formula & space group & functional & result \\
\hline
orthorhombic Zn$_9$Mg$_2$Ca$_3$ & Immm & DFT-r2SCAN & reflectance (450 nm) 65 %; reflectance (550 nm) 69 %; reflectance (633 nm) 70 %; reflectance (650 nm) 71 % \\
monoclinic InLiTeS & Cc & r2SCAN+rVV10 shifted to the HSE06 gap & refractive index at long wavelengths 2.42; electronic permittivity 5.87; refractive index at 589 nm 2.64; birefringence at long wavelengths 0.030; birefringence at 589 nm 0.060; onset of direct absorption at 1 per μm 2.48 eV \\
tetragonal Ga$_2$Pd$_4$FeSc & P4/mmm & DFT-r2SCAN & largest spin moment within a sphere 3.27 μB \\
tetragonal InCdLiF$_6$ & P4$_2$nm & r2SCAN+SOC & valence spin splitting 0.00 meV; conduction spin splitting 0.00 meV \\
Ag2ZnAl & P4/mmm & DFT-r2SCAN & states at the Fermi level per eV per atom of its element (Ag 4d) 0.030; states at the Fermi level per eV per atom of its element (Zn 3d) 0.003; states at the Fermi level per eV per atom of its element (Al 3p) 0.26 \\
tetragonal Ag$_2$NbHfGe$_4$ & P4mm & DFT-r2SCAN & absorption of a small sphere in water (400 to 700 nm) 12 μm²/μm³; absorption of a small sphere in water (700 to 1350 nm) 3.2 μm²/μm³ \\
orthorhombic PdSr$_2$Si & Amm2 & DFT-HSE06 & theoretical band gap 0.00 eV \\
orthorhombic In$_6$MgSr & Amm2 & DFT-r2SCAN & resistivity times mean free path along worst axis 18.2 ×10⁻¹⁶ Ω m² \\